Q: What does DFT-r2SCAN give for a Ba₂C₃(110) slab in No. 58?
A: The ionization potential (IP) is 1.87 eV.